Calculated properties

Q: What does PET-OMat-S (machine-learned potential) give for the Nb-Rh-Cu-In compound NbRhCuIn [F-43m, #216]?
A: The formation energy per atom is -0.20 eV/atom.

Q: What does PBEsol give for HfZr3NbN5 [Imm2]?
A: The near-Fermi-level density of states (DOS, window half-width ≈ 0.2 eV) is 0.352 states/eV per atom.